Calculated properties

Calculations on a neutral platinum vacancy (site 1 of 5) in Au3Pt12V (P4/mmm, No. 123) (32-atom cell) with PBEsol yield an average DOS within approximately ±0.4 eV of the Fermi level of 1.060 states/eV per atom.
With PBEsol, we obtain for Al7GeC4O4 (R3m, No. 160) (middle pair) (remark: doubtful) an energy change ΔE on forming the pair from isolated defects of -1.232 eV.
With BEEF-vdW, we obtain for Sn4InAlMn6Zr (P-6m2, No. 187) an average DOS within approximately ±0.4 eV of the Fermi level of 0.815 states/eV per atom, a spin polarisation of the electronic states near the Fermi level of -24.87 % and a max. atomic spin moment m_s of 2.668 μB.
With r²SCAN, we obtain for a TiZrN(001) slab (C2/m, No. 12) (14.8 Å film) an E_surf of 1.84 J/m2.